Calculated properties

amorphous Al2O3 with 7.2 OH per nm², C atom (in C2H2; bonded to H and C, and to Al of the surface) of reacted C2H2 (turned into C2H3O (with OH from the slab, on Al)), coverage 0.90 per nm² by r²SCAN ΔSCF on r²SCAN+rVV10 geometries (remark: not checked against measurements; one small patch, and a learned potential made the glass; the surface is metastable, as it has a lower form; other products may be lower) => C 1s core-level shift (CLS) referenced to the C with H and C as bonded neighbors in isolated gas-phase C2H2 -3.28 eV, initial-state part of the C 1s shift (relative to C bonded to H and C in gaseous C2H2) -1.40 eV, final-state (screening) part of the C 1s shift (relative to C bonded to H and C in gaseous C2H2) -1.88 eV
α-cristobalite SiO2(101) with 4.9 single silanols per nm², C atom (in C4H12NSi; bonded to 3 H and C; one of 2 alike) of the adsorbed product of the step O-H* + SiH2(NEt2)2 → O-SiH2(NEt2)* + HNEt2, coverage 0.61 per nm² by PBEsol ΔSCF on r²SCAN+rVV10 geometries (remark: not checked against measurements; the product may have lower forms) => core-level C 1s binding-energy shift (relative to C bonded to 3 H and C in gaseous SiH2(NEt2)2) 0.13 eV
Ru(0001) with 1 ML of H in fcc sites, C atom (in C4HF6; bonded to 3 F and C) of reacted hexafluorobutadiene (turned into C4HF6 (with H from the slab, on Ru)), coverage 0.99 × 10¹⁴ cm⁻² by r²SCAN ΔSCF on r²SCAN+rVV10 geometries (remark: not checked against measurements; other products may be lower) => C 1s CLS (reference: C bonded to 2 F and C in C4F6 gas, adsorbate-free surface WF added) 0.14 eV, initial-state part of the C 1s XPS chemical shift relative to carbon with 2 F and one C as bonded neighbors in C4F6 vapor (work function of the surface before adsorption added) 1.47 eV, screening contribution to the C 1s binding energy shift with respect to C bound to 2 F and C in gaseous C4F6 (adsorbate-free surface work function added) -1.33 eV
Ir(111)-(2×2)-O (θ = 1/4, fcc sites), C atom (bonded to 2 H, O and C) of intact adsorbed EtOH, coverage 0.98 × 10¹⁴ cm⁻² by RPBE ΔSCF on r²SCAN+rVV10 geometries (remark: not checked against measurements) => core-level C 1s binding-energy shift (relative to C bonded to 2 H, O and C in gaseous EtOH, after adding the adsorbate-free surface's work function) -0.74 eV
Si, substitutional C impurity paired with N in an interstitial position (C_Si–N_i), charge -1, atom: C with 4 Si at 1.94 to 2.02 Å, part of the defect by PBEsol ΔSCF on r²SCAN geometries (remark: such values missed their lab check; one k-point can split like atoms by about 0.3 eV) => C 1s BE shift referenced to the carbon-on-silicon defect with charge 0 -0.68 eV
GaN(10-10) (clean surface), C atom (in CH3; bonded to 3 H, and to N of the surface) of reacted InMe3 (split into CH3In (on Ga and N), CH3 (on N) and CH3 (on Ga)), coverage 1.01 × 10¹⁴ cm⁻² by HSE06 ΔSCF on r²SCAN+rVV10 geometries (remark: not checked against measurements; other products may be lower) => C 1s BE shift relative to C coordinated to 3 H and one In in trimethylindium (TMI) vapor 1.34 eV
pristine molybdenum (110) substrate, C atom (in C2H5S; bonded to 2 H, C and S) of the adsorbed product of the step EtSH → SEt* + H* (EtSH dissociates at a bond to H), coverage 0.89 × 10¹⁴ cm⁻² by RPBE ΔSCF on r²SCAN+rVV10 geometries (remark: not checked against measurements; the product may have lower forms) => core-level C 1s binding-energy shift (relative to C bonded to 2 H, C and S in gaseous EtSH, after adding the adsorbate-free surface's work function) -2.08 eV
amorphous HfO2 with 6.7 OH groups/nm², C atom (bonded to 3 H and In; one of 3 alike) of intact adsorbed InMe3, coverage 0.84 × 10¹⁴ cm⁻² by r²SCAN ΔSCF on r²SCAN+rVV10 geometries (remark: not checked against measurements; one small patch, and a learned potential made the glass) => C 1s BE shift relative to C coordinated to 3 H and one In in trimethylindium (TMI) vapor -2.08 eV, initial-state part of the C 1s shift (relative to C bonded to 3 H and In in gaseous InMe3) -0.95 eV, final-state (screening) part of the C 1s shift (relative to C bonded to 3 H and In in gaseous InMe3) -1.13 eV